First-principles data

SnPbGe5Se5Te2 in Imm2 was studied in SCAN+rVV10 (remark: doubtful: it includes the strain energy of another functional's geometry), where its energy of mixing from Sn2Ge5Se5Te2 and Pb2Ge5Se5Te2 in the Imm2 structure equals 0.401 meV/atom.